Simulation summary

We ran DFT-r2SCAN on BiGaO3 [#63] and found that its magnetic moment per atom is 0.0 μ_B/atom.
We ran DFT-r2SCAN on Mn2GaBi [#129] and found that its magnetic moment per atom is 0.0 μ_B/atom.
When ZnAl3O5 [#15] is calculated with DFT-r2SCAN, the magnetic moment per atom is 0.0 μ_B/atom.
When Na3LaOs2Si2O12 [#4] is calculated with DFT-HSE06, the magnetic moment per atom is 0.0 μ_B/atom.
We ran r2SCAN+U+rVV10 on MnWO3(SeO4) [#12] and found that its magnetic moment per atom is 0.0 μ_B/atom.
When CdZn4Te5 [R3m] is calculated with HSE06+D3, the magnetic moment per atom is 0.0 μ_B/atom.
We ran DFT-r2SCAN on Mg2ZrCr [#12] and found that its magnetic moment per atom is 0.6 μ_B/atom.
When LaVP2 [#15] is calculated with r2SCAN+rVV10, the magnetic moment per atom is 0.0 μ_B/atom.